Simulation summary

Calculations on ordered W<sub>0.5</sub>Mo<sub>0.5</sub>Si<sub>2</sub> (C2/m) with DFT-PBE yield a mean atomic volume of 14 Å3/atom.
Calculations on a (101)-oriented surface of tetrataenite (FeNi) (film 8.2 angstroms in thickness) with DFT-PBE yield an electronic density of states near the Fermi level (within about 0.2 eV) of 0.900 states/eV per atom, a DOS spin polarization near E<sub>F</sub> of -63.91 % and a highest spin moment of any atom of 2.831 μB.